formula & space group & system & functional & result \\
\hline
LiCa₂AgBr₆ & #146 & - & DFT (PBEsol) & theoretical minimum vertical band gap 3.184 eV \\
27R-carborundum & - & -3% uniaxial deformation along [1-100] & MACE-MPA-0 (machine-learned potential) & lowest ω_opt(Γ) (< 0 if imaginary) 91.27 cm^-1 \\